iridium (Fm3̄m), step running along the [11̄0] direction on the (110) facet, unreconstructed, one layer high, from the vicinal (3 3 -1) surface with terraces 5.8 Å wide
functional: GGA-PBEsol
lowering of the step energy by relaxation (per period): 6 meV
number of missing neighbours per period (within 3.25 Å, beyond the terraces'): 0.00
step period: 2.71 Å
step height: 1.36 Å

titanium(III) nitride (Fm3̄m), open ledge along [112̄] on the (111) surface terminated by the Ti layer, unreconstructed, one layer high, from the vicinal (243) surface with terraces 8.9 Å wide, lowest-energy edge termination in PBEsol at midway chemical potentials, whose least coordinated atom is Ti with 3 neighbours, with 1 more N atom per period than the crystal and its terraces would have
functional: GGA-PBEsol
lowering of the step energy by relaxation (per period): 606 meV
number of missing neighbours per period (within 2.53 Å, beyond the terraces'): 0.00
step period: 5.16 Å
step height: 2.43 Å